DFT results

At the GGA-PBEsol level, Sn4S5Se3 (Cm) (-3.6% uniaxial strain along [010]) shows a strain energy of 7.892 meV per atom and a longitudinal stress in uniaxial tension (+) or compression (−) of -2.938 GPa.
At the LDA+SOC level, ordered Sn$_{0.25}$Si$_{0.25}$Ge$_{0.5}$ (P3m1) (+3% strain along [11$\bar{2}$0], no Poisson relaxation) shows a near-Fermi-level density of states (DOS, window half-width ≈ 0.2 eV) of 0.071 states/eV per atom.
At the MACE-MPA-0 (machine-learned potential) level, LaBiRu$_2$O$_6$ (R3) shows a G$_H$ of 38.45 GPa, a Young's modulus (Voigt–Reuss–Hill average) of 105.4 GPa, an elastic stiffness constant C$_{11}$ of 243.6 GPa, an elastic stiffness constant C$_{12}$ of 165.2 GPa, an elastic stiffness constant C$_{13}$ of 109.8 GPa and an elastic stiffness constant C$_{33}$ of 117.9 GPa.
According to PBE+U, NaCaVF6 (P-31c) has a volume per atom of 14.2 Å^3/atom.
According to HSE06@PBE, TlYTe$_2$ (I4/mcm) has a calculated energy gap of 1.75 eV.
At the GGA-PBEsol level, CoPdSi$_2$ (P2$_1$) (uniaxial strain ε = +1.5% along [010]) shows a longest Si–neighbour distance in the first coordination sphere of 2.971 Å and a mean lateral strain ε$_{lat}$ of -0.555 %.
At the vdW-DF level, a freestanding sheet of SnBiInTe$_4$ (remark: doubtful) shows an ionisation energy of 4.92 eV.
At the GGA-PBE level, CoFe (P$\bar{6}$m2) ((0001) plane strained biaxially by -0.5%) shows a cell parameter a of 2.487 Å, a lattice parameter c of 4.218 Å, a ρ of 8.438 g/cm^3, a mean NN distance of 2.487 Å, a smallest first-neighbour distance of iron of 2.487 Å and a longest Fe–neighbour distance in the first coordination sphere of 2.551 Å. As measured, unstrained CoFe (phase not stated) has a density of 8031 kg/m³.